Calculated properties

DFT (PBEsol) gives hexagonal NaBrF₂ [P6₃/mmc, #194] a volume of 18.3 A^3/atom.
DFT (LDA) gives TiMnRhSn [F-43m] a volume of 14.1 A^3/atom.
DFT (PBEsol) predicts that V2Ni2PtPd [Pmm2] (-0.5% biaxial strain in the (100) plane) has a volume of 12.5 A^3/atom.
PBEsol+D3(BJ) gives InB2P2Sb [P3m1] a volume of 17.3 A^3/atom.